DFT results

At the HSE level, substitutional W on the Hf site in ordered Hf0.5Zr0.5O2 (Pc, monoclinic) (polar orthorhombic phase, Hf and Zr in alternate (001) planes, charge -2, spin 1, about C1 symmetry, nucleus: O with 1 Hf at 2.03 Å, 2 Zr at 2.08 to 2.81 Å and 1 W at 2.10 Å, 2.1 Å from the atom with the most spin) (remark: this charge is never the stable one) shows an isotropic hyperfine parameter a for ¹⁷O of 2.66 MHz, an anisotropic ¹⁷O hyperfine coupling constant b (A∥ = a + 2b) of 2.50 MHz, a ¹⁷O quadrupolar coupling constant CQ of -2.47 MHz, an EFG asymmetry parameter η of 0.87, a ∫(ρ↑ − ρ↓) dV over the atom's Voronoi cell of 0.070 electrons and a local s-channel spin population (PAW-sphere projection) of -0.001 electrons.
According to HSE, Al on Zr's site next to C on O's site in monoclinic ZrO2 (P21/c) (charge 0, spin 1/2, on the O site with 3 Zr at a mean 2.09 Å, about C1 symmetry, nucleus: O with 3 Zr at 2.03 to 2.17 Å, 2.98 Å from the atom with the most spin) (remark: this charge is never the stable one) has an isotropic hyperfine parameter a for ¹⁷O of -7.21 MHz, an anisotropic ¹⁷O hyperfine coupling constant b (A∥ = a + 2b) of -2.52 MHz, a ¹⁷O quadrupolar coupling constant CQ of 0.71 MHz, an EFG asymmetry parameter η of 0.40, a ∫(ρ↑ − ρ↓) dV over the atom's Voronoi cell of 0.020 electrons and a local s-channel spin population (PAW-sphere projection) of 0.001 electrons.
According to PBEsol on HSE06 geometries, Co on Hf's site in HfSiO4 (I41/amd) (charge 0, spin 5/2, about Cs symmetry, nucleus: O with 1 Si at 1.66 Å and 1 Hf at 2.15 Å, 2.78 Å from the atom with the most spin) has an isotropic hyperfine parameter a for ¹⁷O of -3.86 MHz, an anisotropic ¹⁷O hyperfine coupling constant b (A∥ = a + 2b) of -12.7 MHz, a ¹⁷O quadrupolar coupling constant CQ of -5.38 MHz and a ∫(ρ↑ − ρ↓) dV over the atom's Voronoi cell of 0.409 electrons.
At the r²SCAN on HSE06 geometries level, Hf on Al's site next to Si on Al's site in alpha-Al2O3 (R-3c) (charge +1, spin 1/2, about C3 symmetry, nucleus: O with 4 Al at 1.86 to 1.98 Å, 4.95 Å from the atom with the most spin, mean of 3 alike) (remark: this charge is never the stable one; in a test radical the isotropic part was over 25% off the all-electron value) shows an isotropic hyperfine parameter a for ¹⁷O of -3.60 MHz and an anisotropic ¹⁷O hyperfine coupling constant b (A∥ = a + 2b) of -0.78 MHz.
According to r²SCAN on HSE06 geometries, substitutional Os on the Zn site in ZnO (charge +1, spin 3/2, about Cs symmetry, nucleus: O with 3 Zn at 1.95 to 1.97 Å and 1 Os at 2.25 Å, 2.25 Å from the atom with the most spin) (remark: the ground state is unsure; in a test radical the isotropic part was over 25% off the all-electron value) has an isotropic hyperfine parameter a for ¹⁷O of -46.2 MHz and an anisotropic ¹⁷O hyperfine coupling constant b (A∥ = a + 2b) of -5.11 MHz.
At the r²SCAN on HSE06 geometries level, Ga on In's site next to Mo on In's site in bixbyite In2O3 (Ia-3) (charge +2, spin 1/2, on the In site with 6 O at a mean 2.19 Å and the In site with 6 O at a mean 2.19 Å, about C1 symmetry, nucleus: O with 1 Mo at 1.94 Å and 3 In at 2.25 to 2.36 Å, 1.94 Å from the atom with the most spin) (remark: in a test radical the isotropic part was over 25% off the all-electron value) shows an isotropic hyperfine parameter a for ¹⁷O of -7.68 MHz and an anisotropic ¹⁷O hyperfine coupling constant b (A∥ = a + 2b) of -7.18 MHz.
At the HSE level, a Rh interstitial defect in monoclinic HfO2 (P2_1/c, monoclinic) (charge +2, spin 1/2, about Ci symmetry, nucleus: O with 1 Rh at 2.01 Å and 3 Hf at 2.16 to 2.19 Å, 2.01 Å from the atom with the most spin, mean of 2 alike) shows an isotropic hyperfine parameter a for ¹⁷O of -2.28 MHz, an anisotropic ¹⁷O hyperfine coupling constant b (A∥ = a + 2b) of -0.79 MHz, a ¹⁷O quadrupolar coupling constant CQ of -4.70 MHz, an EFG asymmetry parameter η of 0.62, a ∫(ρ↑ − ρ↓) dV over the atom's Voronoi cell of 0.001 electrons and a Np↑ − Np↓ in the atom's PAW sphere of -0.002 electrons.
At the r²SCAN on HSE06 geometries level, substitutional Hf on the Ge site in hexagonal GeO2 (charge +1, spin 1/2, about C1 symmetry, nucleus: O with 1 Ge at 1.85 Å and 1 Hf at 2.11 Å, with the most spin) (remark: in a test radical the isotropic part was over 25% off the all-electron value) shows an isotropic hyperfine parameter a for ¹⁷O of -80.0 MHz and an anisotropic ¹⁷O hyperfine coupling constant b (A∥ = a + 2b) of -103 MHz.
At the HSE level, an O–S defect pair (O_N–S_N) in zinc blende BN (charge +1, spin 1/2, about Cs symmetry, nucleus: O with 3 B at 1.54 to 1.55 Å, part of the defect, 2.11 Å from the atom with the most spin) (remark: this charge is never the stable one) shows an isotropic hyperfine parameter a for ¹⁷O of -204 MHz, an anisotropic ¹⁷O hyperfine coupling constant b (A∥ = a + 2b) of -9.67 MHz, a ¹⁷O quadrupolar coupling constant CQ of 7.15 MHz, an EFG asymmetry parameter η of 0.01, a ∫(ρ↑ − ρ↓) dV over the atom's Voronoi cell of 0.079 electrons and a local s-channel spin population (PAW-sphere projection) of 0.020 electrons.
At the DD-PBE0 on HSE06 geometries level, substitutional Ta on the Ga site in monoclinic Ga2O3 (charge +1, spin 1/2, on the Ga site with 6 O at a mean 2.00 Å, about Cs symmetry, nucleus: O with 2 Ga at 1.85 to 1.97 Å and 1 Ta at 2.01 Å, 2.01 Å from the atom with the most spin, mean of 2 alike) (remark: sensitive to the k-mesh) shows an isotropic hyperfine parameter a for ¹⁷O of 4.12 MHz, an anisotropic ¹⁷O hyperfine coupling constant b (A∥ = a + 2b) of -4.37 MHz and a ∫(ρ↑ − ρ↓) dV over the atom's Voronoi cell of 0.050 electrons.
At the DD-PBE0 on HSE06 geometries level, Na on Mg's site next to Na on Mg's site in MgO (Fm-3m) (charge 0, spin 1, about D2h symmetry, nucleus: O with 5 Mg at 2.04 to 2.12 Å and 1 Na at 2.19 Å, 3.15 Å from the atom with the most spin, mean of 4 alike) (remark: HSE06, which gave the structure, may spread the hole too far) shows an isotropic hyperfine parameter a for ¹⁷O of -1.35 MHz, an anisotropic ¹⁷O hyperfine coupling constant b (A∥ = a + 2b) of -1.68 MHz, a ¹⁷O quadrupolar coupling constant CQ of 0.99 MHz and a ∫(ρ↑ − ρ↓) dV over the atom's Voronoi cell of 0.024 electrons.
According to PBEsol on HSE06 geometries, a Ge–vacancy defect pair (Ge_La–V_O) in A-type La2O3 (charge 0, spin 1/2, on the O site with 4 La at a mean 2.39 Å, about Cs symmetry, nucleus: O with 5 La at 2.40 to 2.85 Å, 3.19 Å from the atom with the most spin) (remark: this charge is never the stable one) has an isotropic hyperfine parameter a for ¹⁷O of -11.7 MHz, an anisotropic ¹⁷O hyperfine coupling constant b (A∥ = a + 2b) of -3.17 MHz, a ¹⁷O quadrupolar coupling constant CQ of 1.18 MHz and a ∫(ρ↑ − ρ↓) dV over the atom's Voronoi cell of 0.034 electrons.